Crystal; Symmetry; System; Theory; Result
rhombohedral ZrTa3C4; R-3m; neutral O interstitial, 32-atom cell; PBEsol; average DOS within approximately ±0.4 eV of the Fermi level 0.285 states/eV per atom
monoclinic Y3BiTe2; C2/m; -; PBEsol; "average DOS within approximately ±0.4 eV of the Fermi level 0.479 states/eV per atom; G_H 30.30 GPa; aggregate Young's modulus Y (VRH) 78.73 GPa; Poisson's ratio (Voigt–Reuss–Hill average) 0.299; polycrystalline longitudinal elastic wave velocity v_l 3.883 km/s; polycrystalline shear wave velocity 2.079 km/s"
rhombohedral Mg2NiCu3; R-3m; substitutional Ca impurity at the Mg site, 1 in 8; HSE06; average DOS within approximately ±0.4 eV of the Fermi level 0.280 states/eV per atom
trigonal LaPdSn; P31m; neutral Pd-on-Sn antisite defect, 27-atom cell; PBEsol; average DOS within approximately ±0.4 eV of the Fermi level 0.490 states/eV per atom
tetragonal La2Rh3ZnP4; P-4m2; neutral Rh monovacancy (5-fold site), 30-atom cell; HSEsol; average DOS within approximately ±0.4 eV of the Fermi level 0.259 states/eV per atom
monoclinic Ca5Al4; C2/m; neutral Al monovacancy (next to 1 Al), 36-atom cell; r2SCAN+rVV10; average DOS within approximately ±0.4 eV of the Fermi level 0.647 states/eV per atom
Sc10Sb3As3; P-62m; -; HSE12s; average DOS within approximately ±0.4 eV of the Fermi level 0.622 states/eV per atom
tetragonal TaVAl6; P4/mmm; -; PBEsol; average DOS within approximately ±0.4 eV of the Fermi level 0.245 states/eV per atom